Within HSE03, the (001) surface of Ti2Au (I4/mmm) (22.3 Å film) is found to have a theoretical band gap of 0.00 eV.

Within DFT (PBEsol), metallic rhodium(001) surface (Fm-3m, No. 225) (5.7 Å film) is found to have a surface energy of 2.72 J/m2.